DFT results

Q: What does r2SCAN on r2SCAN+rVV10 geometries give for a C atom (in C4H11O3Si; bonded to 2 H, O and C; one of 2 alike) of the adsorbed product of the step O-Si(OEt)3* + H2O → O-Si(OH)(OEt)2* + EtOH (earlier: Si(OEt)4 binds at O-H and loses OEt as EtOH) on InGaZnO4 (amorphous, 6.9 surface OH per nm²) (adsorbate coverage of 0.86 per nm²) (remark: one small patch, and a learned potential made the glass; the surface is metastable, as it has a lower form; the product may have lower forms)?
A: The C Bader charge (ground state) is 0.49 e, the Bader charge on core-ionised C, counting the hole's positive charge is -0.55 e, the increase in the adsorbate's Bader electron population with the core hole (an overestimate of the charge transfer) is 0.09 and the CLS_max − CLS_min for C 1s over like atoms (initial state) is 0.20 eV.

Task: estimate the r2SCAN ΔSCF on r2SCAN+rVV10 geometries result for an N atom (in a molecule with no bond to the surface; bonded to N and C) of intact adsorbed benzotriazole on α-cristobalite SiO2(101) with 2.4 OSiMe3 and 2.4 OH per nm² (coverage 0.61 per nm²) (remark: its lab check passed, but had no case like this; one of several forms of this termination).
Answer: binding energy Eb of the nitrogen 1s level with respect to the vacuum level of the surface without adsorbates (calibrated to one measured line) 404.54 eV

Q: What does DFT (PBEsol) give for the band of the Hf-N stretch of N bonded to two C and Hf (mixed with the rock of CH3 bonded to N; symmetric N-C stretch of CH3 bonded to N; the higher in wavenumber of 2 such; one mode per cell) at the reacting site after the step HfCp(NMe2)3 → Hf(C5H5)(NMe2)2* + NMe2* on bare Si(100), with buckled dimers (p(2×2)) (1.2 nm² cell) (remark: the product may have lower forms)?
A: The harmonic vibrational wavenumber ν̃ is 523 cm^-1.

Q: What does r2SCAN+rVV10 give for an N atom (in C11H24N3Zr; bonded to 2 C and Zr, and to Hf of the surface) of reacted ZrCp(NMe2)3 (turned into C11H24N3Zr (with H from the slab, on Hf and O)) on hydroxylated (001) face of monoclinic-phase HfO2 bearing 7.6 bridging OH groups per square nanometer (adsorbate coverage of 0.95 per nm²) (remark: other products may be lower)?
A: The d(N–C) is 1.47 Å, the d(N–Zr) is 2.25 Å, the r(N_ads–Hf_surf) is 2.37 Å and the vertical distance above the highest heavy atom of the adsorbate-free surface is 1.2 Å.

Task: estimate the HSE06 on r2SCAN geometries result for an O atom (bonded to 2 Ga and 1 Zn; 3.93 Å from the defect) at interstitial H (charge -1; as a hydroxyl; nearest metals Ga at 2.6 Å, Ga at 2.6 Å, Ga at 2.8 Å, Ga at 3.4 Å and Zn at 3.4 Å) in amorphous In-Ga-Zn oxide (In:Ga:Zn = 2:3:1) (remark: such values missed their lab check; a learned potential made the glass; it may ionize in a larger cell; metals trap two of the electrons, and in HSE06 such forms are almost never as stable as charge +1; the sign means little, as η is near 1).
Answer: ¹⁷O quadrupole coupling C_Q (eQV_zz/h) 4.48 MHz

Q: What does LC-ωPBE-D3(BJ)/SMD//B3LYP-D4 give for Si(NH2)3–N(CH3)SiH3 + H2O (aqueous Si–N cleavage, SiCN cluster model) (neat H₂O, associative path, 3 added explicit H₂O) (remark: this method missed its lab check; ωB97M-V's Si-N barriers are far below those from measured etch rates)?
A: The effective activation Gibbs energy at 25 °C (maximum rise above the lowest preceding minimum, reactants included) is 82.6 kJ mol⁻¹ and the log10 of the reaction rate per bond in 1/s from the Eyring equation for pure water at 25 °C is -1.7.

Q: What does r2SCAN ΔSCF give for niobium at the tungsten position complexed with hydrogen at an interstitial site in tungstenite (tungsten disulfide) (P6_3/mmc) (2H polytype, at the measured lattice, charge 0, atom: W with 1 H at 1.84 Å and 6 S at 2.39 to 2.44 Å, 1.8 Å from the defect) (remark: such values missed their lab check, which had only other elements)?
A: The ΔBE(W 4f) vs. defect-free bulk is 0.36 eV, the initial-state W 4f binding-energy shift with respect to the pristine crystal is 0.33 eV and the final-state contribution to the W 4f core-level shift relative to the perfect crystal is 0.03 eV.

Q: What does r2SCAN+rVV10 give for a short-circuited Cr(001)/BaTiO3(001)/Cr(001) capacitor with a tetragonal P4mm film (16 cation planes thick, ending in TiO2 below and BaO above, bcc Cr strained to fit the film, abrupt single-domain model, polarized away from the top interface, reached by spontaneous reversal from the opposite polarity, planes counted from the interface that the polarization points away from) (remark: not checked against measurements)?
A: The electronic density of states D(EF) in cation layer 1 is 0.038 per eV per cation, the electronic density of states D(EF) in cation layer 2 is 0.42 per eV per cation, the electronic density of states D(EF) in cation layer 3 is 0.0056 per eV per cation, the electronic density of states D(EF) in cation layer 4 is 0.53 per eV per cation, the electronic density of states D(EF) in cation layer 5 is 0.0055 per eV per cation and the electronic density of states D(EF) in cation layer 6 is 0.36 per eV per cation.

Q: What does r2SCAN on HSE06 geometries give for magnesium at the gallium position complexed with sulfur at the oxygen position in monoclinic gallium oxide (charge 0, spin 1/2, on the O site with 3 Ga at a mean 1.91 Å and the Ga site with 6 O at a mean 2.00 Å, about C1 symmetry, nucleus: Ga with 3 O at 1.81 to 1.83 Å and 1 S at 2.21 Å, 2.21 Å from the atom with the most spin) (remark: this charge is never the stable one)?
A: The e²qQ/h for ⁶⁹Ga is 22.3 MHz and the Voronoi spin population of the atom is -0.001 electrons.

Q: What does BEEF-vdW on rev-vdW-DF2 geometries give for an ordered monolayer of the carboxylic acid C5H10O2 (R-COOH → RCOO* + H*, R = butyl, H* on a surface anion) on bare AlN(10-10) (4.32 molecules per nm², 2 per cell) (remark: this kind of calculation missed its lab check; such changes were mostly too negative)?
A: The work function change upon coating (vacuum level shift, no band bending) is -0.68 eV.

Task: estimate the r2SCAN meta-GGA result for interstitial La in amorphous ZrSiO4 (average of the lowest-energy sites of the cells) (remark: not checked against measurements; a learned potential made the glass; charge or spin leaves the guest in some cells).
Answer: charge-state transition level (+3/+2) referenced to the VBM 3.05 eV

Task: estimate the r2SCAN on HSE06 geometries result for substitutional bismuth complexed with substitutional phosphorus in alpha-germanium (at the measured lattice, charge +1, spin 1/2, about Cs symmetry, nucleus: Ge with 4 Ge at 2.44 to 2.45 Å, 8.35 Å from the atom with the most spin, mean of 2 alike) (remark: this charge is never the stable one).
Answer: Voronoi spin population of the atom 0.019 electrons

Task: estimate the r2SCAN meta-GGA result for the substitutional Zr-Cl pair (both on Cu sites) in copper (Fm-3m) (2.56 Å pair in a 108-site cell, parent sites 2.53 Å apart, 2 host atoms common to both first shells).
Answer: shortest Cl-Cu interatomic distance 2.48 Å and off-center displacement of Cl 0.19 Å

Task: estimate the HSE06 hybrid DFT result for an N atom (bonded to 3 Ga at 1.86 to 1.88 Å; 0.0 Å from the defect's centre; 1.0 Å into the Al0.25Ga0.75N from the interface at the N face (000-1) of Al0.25Ga0.75N) at an N dangling bond (backed by three Ga) (charge -1; 1.0 Å into the Al0.25Ga0.75N from the interface at the N face (000-1) of Al0.25Ga0.75N) in a stack of Al2O3 film on the Al0.25Ga0.75N(0001) substrate (remark: one small model of the interface; the glass has partly ordered).
Answer: ground-state IAO charge of N -0.91 e

Q: What does optB86b-vdW on r2SCAN geometries give for indium at an interstitial site in Ta4N5 (I4/m) (remark: not checked against measurements; it pushes an atom of Ta off its site)?
A: The heat of solution of In from bulk indium is 4.76 eV.

Task: estimate the optB86b-vdW on r2SCAN geometries result for Sc in solid solution in tantalum nitride (P-6m2) (rich limits from the elemental reference phases or the onset of spontaneous vacancy formation, neglecting secondary compound phases) (remark: the same calculation in r2SCAN missed its lab check).
Answer: equilibrium Ea for Ta-vacancy-assisted diffusion from the ground-state site, Ta-rich 6.93 eV and N-rich equilibrium activation enthalpy of diffusion via V_Ta, with its most stable site as the zero of energy 4.27 eV

Task: estimate the r2SCAN meta-GGA result for lithium fluoride (Fm-3m) (shear plane (001), shear direction [110], remaining stresses zero).
Answer: stored elastic energy under 1.4% shear deformation 0.4 meV per atom, stored elastic energy under 3.5% shear deformation 2.1 meV per atom, stored elastic energy under 7% shear deformation 8.1 meV per atom, stored elastic energy under 10.5% shear deformation 18.0 meV per atom, stored elastic energy under 14% shear deformation 31.3 meV per atom and stored elastic energy under 17.5% shear deformation 47.4 meV per atom

Q: What does r2SCAN+rVV10//rev-vdW-DF2 give for the reaction AlH3I* → AlH3* + I* on Al/Cu-terminated η2-CuAl(001) (axes b < c < a) (remark: the same calculation in rev-vdW-DF2 missed its lab check)?
A: The intrinsic activation energy of the surface step, from the adsorbed reactant is 0.39 eV.

Q: What does r2SCAN-D4/SMD//B3LYP-D4 give for HF-induced cleavage of the Si-C bond of SiF3-CH2NH2 in water (cluster model of an as-deposited or plasma-treated low-k film) (3 additional explicit water molecules, 1 M etchant, associative mechanism) (remark: this method missed its lab check; the change with temperature is unreliable)?
A: The base-10 logarithm of the per-bond Eyring rate in s⁻¹ at 80 °C and an etchant concentration of 1 mol L⁻¹ is -3.1.

Task: estimate the HSE06-D3(BJ)//r2SCAN+rVV10 result for the reaction NH3(g) + CH3* → NH2* + CH4(g) (exchange with a surface group; the molecule's H atom bonds to the surface group's C atom, and the rest of the molecule stays on the surface) at a surface Ga atom on −3.0% in-plane-strained GaN(0001) surface covered with H apart from the reacting site (H coverage of 3/4 monolayer, adjacent Ga-H group, surface supercell of 0.99 nm²) (remark: not checked against measurements).
Answer: adsorption energy before reaction (negative if bound) -1.97 eV, reaction energy from separated reactants to separated products -0.82 eV and pre-desorption reaction energy, from separated reactants to adsorbed products -0.60 eV

Task: estimate the RPBE//rev-vdW-DF2 result for CH3CHOH on CO/Mo(110) at a precoverage of 10.7 CO/nm² (cell cross-section 1.12 nm^2) (remark: the same calculation in rev-vdW-DF2 missed its lab check on clean surfaces; includes a transfer of charge that depends on the cell, and is probably overstated).
Answer: formation energy w.r.t. CH4(g) + H2O(g) + H2(g) 2.73 eV

Q: What does PBEsol on HSE06 geometries give for technetium at the magnesium position in rock-salt magnesium oxide (charge +2, spin 3/2, about Oh symmetry, nucleus: Mg with 6 O at 2.05 to 2.15 Å, 3.04 Å from the atom with the most spin, mean of 12 alike) (remark: the isotropic part lacks core polarization)?
A: The A_iso(²⁵Mg) is -0.83 MHz and the axial component b of the ²⁵Mg hyperfine tensor (A∥ = A_iso + 2b) is -0.17 MHz.

Q: What does RPBE on r2SCAN geometries give for beryllium at the molybdenum position in molybdenum disilicide (I4/mmm) (rich limits from the elemental reference phases or the onset of spontaneous vacancy formation, neglecting secondary compound phases) (remark: not checked against measurements; may not be converged with the cell's size)?
A: The heat of solution of bulk beryllium at the Mo-rich limit is 3.74 eV and the heat of solution of bulk beryllium at the Si-rich limit is 2.36 eV.

Q: What does r2SCAN molecular dynamics give for a struck Si lattice atom in disilicon dinitride oxide (sinoite, lattice a > b > c, PKA coordinated by 3 N + 1 O, 200 atoms, T = 0 K, launched ≈3° off [100], 59° off the direction to a bonded neighbour, its line missing the N atom 0.9 Å ahead by 1.5 Å)?
A: The greatest distance of the primary recoil atom from its original site for an initial kinetic energy of 11.9 eV is 1.96 Å, the greatest distance of the primary recoil atom from its original site for an initial kinetic energy of 14.3 eV is 2.21 Å, the greatest distance of the primary recoil atom from its original site for an initial kinetic energy of 17.2 eV is 2.53 Å, the greatest distance of the primary recoil atom from its original site for an initial kinetic energy of 20.6 eV is 3.09 Å, the greatest distance of the primary recoil atom from its original site for an initial kinetic energy of 24.8 eV is 3.94 Å and the greatest distance of the primary recoil atom from its original site for an initial kinetic energy of 29.7 eV is 4.34 Å.